compound  space group  system  method  result
Cr3Pt12Al  P4/mmm  -  r²SCAN  formation enthalpy -0.4 eV per atom
La3Tl  Pm-3m  -  LDA  formation enthalpy -0.3 eV per atom
Rb2AgBiF6  Fm-3m  on the lattice of Rb2AgYF6  r²SCAN  strong optical absorption onset E_onset at 10 μm⁻¹ 3.511 eV; optical reflectance for 589 nm light 7.348 %; refractive index at a wavelength of 589 nm 1.744; optical extinction coefficient at a wavelength of 589 nm 0.000; refractive index at a wavelength of 193 nm 1.562; optical extinction coefficient at a wavelength of 193 nm 0.136
ordered SnS0.4Se0.4Te0.2  R3m  +1.6% biaxial strain in the (10-10) plane  HSE06  mean atomic volume 28 Å³/atom